Simulation summary

According to mBEEF, TiFeRhGe in F-43m has a net magnetic moment of 0.3 μB per atom.
At the PBEsol level, Mn2FeAl3 in P4/mmm (+2% biaxial strain in the (001) plane, other dimensions held) shows a net magnetic moment of 0.0 μB per atom.
According to PET-OMat-S (machine-learned potential), orthorhombic BaHg$_{2}$ in Imma has a bulk modulus of 19 GPa.
At the MS2 level, PbGe3Te4 in R3m shows a volume of 28 Å³ per atom.
According to r2SCAN, monoclinic K$_{2}$Ti$_{4}$O$_{9}$ in C2/m (under an applied pressure of 8 GPa) has a hole mass (harmonic mean over directions) of 5.476 m_e.
At the EAM (force field) level, tetragonal Ti$_{4}$WCu$_{3}$ in P4/mmm ((100) in-plane biaxial strain of -3%) shows an energy relative to the unstrained cell of 10.19 meV/atom and a mean in-plane stress, positive in tension of -3.456 GPa.
According to mTASK, triclinic ICl$_{3}$ in P$\bar{1}$ (under an applied pressure of 0.5 GPa) has a hole mass (harmonic mean over directions) of 2.244 m_e.
At the PBEsol level, FeAu3Cu in C2/c shows a mean distance from the Fe site to its 12 nearest neighbours of 2.771 Å.